rutile SnO2 (P42/mnm), Co on Sn's site, charge -1, spin 2, about D2h symmetry, nucleus: Sn with 6 O at 2.06 to 2.07 Å, 5.86 Å from the atom with the most spin, mean of 4 alike by PBEsol on HSE06 geometries (remark: the isotropic part lacks core polarization) → Fermi contact term of the ¹¹⁹Sn hyperfine interaction 2.73 MHz, A_dip(¹¹⁹Sn) (A∥ = A_iso + 2A_dip) -0.18 MHz